First-principles data

* Hg₄SnSr₂Tl (space group P4/mmm): r²SCAN magnetic moment 0.00 μB per atom